DFT results

gaseous NiI(NO) | ωB97X-D3(BJ) (remark: spin-contaminated) | magnitude of the dipole moment 3.15 D
α-cristobalite SiO₂(101) at a surface fluorine density of 4.9 nm⁻², etch step (*O)2SiF2 + F(g) → (*O)SiF3 + *O• (F• breaking the Si-O back bond, from the Si side; once the site has reacted with 1 HF), surface area of 1.63 nm² per cell | RPBE//r2SCAN+rVV10 (remark: r2SCAN+rVV10 missed its lab check on barriers; a barrierless path may exist; a structure isn't fully relaxed; semilocal DFT tends to lower or remove radicals' barriers) | TS energy relative to separated reactants -0.21 eV
amorphous In-Ga-Zn-O (In:Ga:Zn = 3:1:1), Ga atom (bonded to 5 O; 3.49 Å from the defect) at an O vacancy with one H 3.6 Å away (charge -1; as H on metal; the missing O was bonded to 2 In and 1 Zn; the metals nearest to the vacant site are In at 1.6 Å, In at 2.1 Å, In at 2.2 Å, Zn at 2.6 Å and Zn at 3.1 Å) | r2SCAN (remark: such values missed their lab check; a learned potential made the glass; it may ionize in a larger cell; metals trap two of the electrons, and in HSE06 such forms are almost never as stable as charge +1; the sign means little, as η is near 1) | C_Q(⁷¹Ga) 22.5 MHz | EFG tensor asymmetry 0.95
amorphous In-Ga-Zn oxide (In:Ga:Zn = 2:3:1), Ga atom (bonded to 4 O; 3.39 Å from the defect) at an O vacancy holding one H (charge -1; as H on metal; the missing O was bonded to 2 In, 1 Ga and 1 Zn; nearest metals In at 1.7 Å, Zn at 2.2 Å, Ga at 2.3 Å, In at 3.1 Å and Ga at 3.4 Å) | HSE06 on r2SCAN geometries (remark: such values missed their lab check; a learned potential made the glass; it may ionize in a larger cell; metals trap two of the electrons, and in HSE06 such forms are almost never as stable as charge +1) | C_Q(⁷¹Ga) 10.3 MHz
V_O near the HfO₂/InP(001) interface (In-terminated InP), 2.1 Å into the amorphous HfO2 from interface 1, the upper cation-terminated (001) face of InP against HfO2, at a site bonded to 3 Hf | r2SCAN (remark: one site in one model; one charge is only metastable; includes a wider rearrangement of the stack; not converged with the cell's size; a lower structure may be missing; the same calculation in HSE06 missed its lab check) | E(+2/+1) − EV, with EV of InP 3.44 eV
hexagonal La2O3 (P-3m1), Ge on La's site next to Si on La's site, charge 0, atom: O with 1 Si at 1.64 Å and 3 La at 2.53 to 3.26 Å, 1.6 Å from the defect | r2SCAN ΔSCF (remark: such values missed their lab check) | O 1s binding energy shift with respect to the corresponding site in the pristine bulk 0.80 eV | O 1s BE shift referenced to the mean over O sites in the pristine host 0.94 eV | O 1s BE shift due to initial-state effects, relative to the same lattice site in the pristine bulk 0.16 eV | ΔEB(O 1s) due to final-state effects (vs. the same site in the pristine host) 0.64 eV
amorphous form of Ga₂O₃, Ga atom (bonded to 5 O; to 4 O without the defect; 2.48 Å from the defect) at interstitial H (charge +1; as a hydroxyl; nearest metals Ga at 2.4 Å, Ga at 2.5 Å, Ga at 2.8 Å, Ga at 3.0 Å and Ga at 3.1 Å) | r2SCAN (remark: not checked against measurements; a learned potential made the glass; includes a lasting rearrangement of the glass; without the cell's charged background, about 0.2 eV higher per unit of positive charge; with the core hole its sign may differ) | Ga 1s binding energy shift in the initial-state approximation, relative to the Ga mean in the pristine film 0.29 eV | defect-induced initial-state shift in the Ga 1s binding energy of the same atom 0.15 eV
Ta₅N₆ (P6₃/mcm), interstitial O (Oᵢ), another low-energy site, O with 4 Ta and 6 N neighbors, 1.79 Å from the nearest ideal Ta lattice position | r2SCAN (remark: the real crystal is probably full of vacancies, unlike this ideal one) | net Bader charge of oxygen -1.20 e | O Bader volume 6.7 Å3
adsorbate-free As-terminated Si(001) surface with 2×1 periodicity, neutral In atom on Si's site, A = 2.36 nm² per surface cell | HSE06-D3(BJ)//r2SCAN+rVV10 (remark: r2SCAN+rVV10 missed its lab check; includes a rearrangement of the surface) | layer-9-to-layer-3 segregation energy, beneath-dimer-row position, negative values favour segregation 0.28 eV
reaction TaCp2* → Ta(Cp)* + (Cp)* on N-terminated ε-TaN(10-11) | r2SCAN+rVV10//rev-vdW-DF2 (remark: this method puts whole depositions too far uphill) | reaction energy with each species adsorbed separately -0.22 eV
OsAl (Pm-3m), Hf diffusing by the vacancy mechanism, initial Hf substitution on the Os sublattice with an Os vacancy, most stable pair places Hf on an Al site, chemical-potential bounds set by the pure elements or zero vacancy formation energy, no other compounds considered | optB86b-vdW on r2SCAN geometries (remark: the same calculation in r2SCAN missed its lab check; an upper bound; diffusion in real samples may be far faster) | activation energy of diffusion with equilibrium vacancies, Os-rich 4.12 eV | activation energy of diffusion with equilibrium vacancies, Al-rich 3.39 eV
a single W adatom on Cu(100) with Ag in a quarter of its top layer | r2SCAN+rVV10 (remark: the adatom is metastable, as it's lower once it enters or rearranges the surface; the added element's arrangement is assumed) | minimum adatom–Cu distance in the ground-state adsorption geometry 2.46 Å | adsorption height at the most stable site, measured from the clean surface's topmost atom 1.55 Å | Bader charge in the ground-state adsorption site 0.26 e | absolute value of the Hirshfeld-projected spin moment on the adatom, most stable site 3.57 μ_B
wurtzite ZnO, Cu–Li complex (Cu_Zn–Liᵢ), charge +1, spin 1/2, about C1 symmetry, nucleus: Cu with 4 O at 1.87 to 2.29 Å and 1 Li at 2.41 Å, part of the defect and with the most spin | HSE06 (remark: transition-metal guests' couplings missed their lab check; much of the isotropic part may be the PAW potential's error; the orbital term is left out, and may be large) | ⁶³Cu principal hyperfine coupling constant (smallest in magnitude) -55.2 MHz | ⁶³Cu hyperfine A-tensor eigenvalue with the second-largest absolute value 253 MHz | largest-magnitude principal ⁶³Cu HFCC -712 MHz | core-shell contribution to the ⁶³Cu isotropic HFCC -234 MHz
zinc-blende ZnSe, In–H complex (In_Zn–Hᵢ), charge 0, atom: Se with 3 Zn at 2.46 Å and 1 In at 2.84 Å, 2.8 Å from the defect | HSE06 ΔSCF on r2SCAN geometries (remark: such values missed their lab check, which had only other elements) | Se 3d core-level shift relative to the perfect crystal -0.06 eV
a single Rh adatom on Pt(100) | r2SCAN+rVV10 (remark: functionals disagree on its spin) | d_min(adatom–Pt) at the saddle point of the lowest-energy hopping path 2.42 Å | adatom height at the transition state of the easiest hop, relative to the clean surface's outermost atom 1.83 Å | Bader charge at the saddle point for the most favorable hop 0.30 e | adatom local spin magnetic moment, magnitude, by Hirshfeld analysis at the saddle of the minimum-barrier hop 1.44 μ_B
a-InGaZnO₄ terminated by OH at an areal density of 6.9 nm⁻², band of the O-H stretch of OH bonded to Ga (one mode per cell) at the reacting site before the step O-H* + AlMe3 → O-AlMe2* + CH4, in-plane cell area of 1.2 nm² | r2SCAN+rVV10 (remark: such values missed their lab check in r2SCAN+rVV10; one small patch, and a learned potential made the glass) | wave number (harmonic) 3814 cm-1 | Morse-corrected vibrational frequency 3628 cm-1 | harmonic band position after H → D exchange 2776 cm-1
wurtzite GaN (P6₃mc), Ca–Fe complex (Ca_Ga–Fe_Ga), minimum-energy configuration at every charge state | DD-r2SCAN (remark: not checked against measurements) | relaxation volume ΔV_rel of the 0 charge state 10.9 Å3 | dE_f/dε for biaxial strain in the (001) plane, tension positive, q = 0 -271 meV/% | minimum ∂E_form/∂ε over orientations, uniaxial tension along [100] with lateral relaxation, charge state 0 -91 meV/% | rate of change of the formation energy with uniaxial-stress tensile strain along [100], q = 0, highest value over orientations -91 meV/%
F-covered Si(100)-p(2×1) with all dimers doubly occupied (one F per dimer Si), C atom (bonded to 2 H, C and Al; one of 3 alike) of intact adsorbed AlEt3, adsorbate coverage of 0.85 per nm² | r2SCAN on r2SCAN+rVV10 geometries (remark: at best metastable, as a reacted form is lower) | Bader charge on C in the ground state -0.65 e | Bader charge of C with the core hole (hole charge included) -1.33 e | screening electrons gained by the adsorbate with the core hole (Bader count, which overstates charge transfer) 0.08 | range of initial-state C 1s core-level shifts among like atoms (max − min) 0.40 eV
amorphous HfO2 with 6.7 OH per nm², then modified (added HCl: 5.0 per nm²), recoil ejection of HfCl3 from the surface, HfCl₃ incl. shared ligands, outward surface-normal kick, 4 Hf-O, 1 Cl-Hf surface bonds, Hf 1.85 Å below the top atom, 1.19 nm² cell, 0 K | r2SCAN (remark: a learned potential made the glass) | mean Bader charge on the bonded O neighbors before the kick -1.30 e
TiC (Fm-3m), Bi diffusing by the vacancy mechanism, substitutional on the Ti site, paired with V_Ti | PBEsol on r2SCAN geometries (remark: the same calculation in r2SCAN missed its lab check; a lower path may be missing) | diffusion activation energy at constant vacancy concentration 2.76 eV
reactant complex of the gas-phase oxidative addition Ir(hfac)(CO)2 + N2H4 → Ir(hfac)(NH2)2(CO)2, singlet; hfac: hexafluoroacetylacetonate | ωB97X-D3(BJ) | length of the N-N bond cleaved in the reaction 1.44 Å | MBO(N–N), bond broken by the reaction 1.06 | Ir–N distance for the shorter bond formed in the reaction 2.12 Å | bond order from Mayer analysis of the shorter Ir–N bond formed on going from reactants to products 0.54 | iridium–nitrogen distance of the longer bond formed during the reaction 3.04 Å | Ir–N bond order (Mayer) for the longer of the bonds formed in the reaction 0.00
Lu₂Ni₂Al (Immm) | PBEsol | length of lattice vector a 4.0804 Å | b-axis lattice constant 5.2376 Å | lattice parameter c 8.019 Å
non-polar orthorhombic (Pbcn) HfO2 with La on 12.5% of the cation sites and compensating vacancies on 3.12% of the O sites, with the dopants filling adjacent cation planes in turn, normal to the polar phase's c axis, fully relaxed Hf₂₈La₄O₆₂ supercell | r2SCAN+rVV10 | average Bader charge per La atom 2.15 e | average Bader charge per Hf atom 2.72 e | average Bader charge per O atom -1.37 e
unpassivated TiN(100) surface, reaction MeOH → OMe* + H* (dissociative adsorption), A = 1.16 nm² per surface cell | r2SCAN+rVV10 (remark: its electronic state is in doubt) | R(H-O) in the transition-state geometry, bond broken 1.26 Å | lower bound on the imaginary vibrational wavenumber of the transition state 1059 cm-1